First-principles data

| Formula | Symmetry | Theory | Lowest photon energy hν with α ≥ 10 μm⁻¹ [eV] | Optical reflectance for 589 nm light [%] | n(589 nm) | Im(ñ) at 589 nm | n(193 nm) | Im(ñ) at 193 nm |
|---|---|---|---|---|---|---|---|---|
| Hf₂SnS₄Se₂ | No. 156 | r2SCANh | 2.643 | 27.12 | 3.173 | 0.005 | 2.502 | 1.709 |
| Ca₃ZnO₄ | No. 38 | GW (G0W0@r2SCAN) | 5.045 | 7.534 | 1.757 | 0.000 | 1.940 | 0.237 |
| Bi₂Ge₂S₇ | No. 12 | PBEsol | 1.233 | 38.58 | 3.679 | 1.438 | 1.534 | 1.683 |
| lutetium orthoniobate | No. 141 | HSE06 | 6.655 | 10.32 | 1.947 | 0.000 | 2.603 | 0.094 |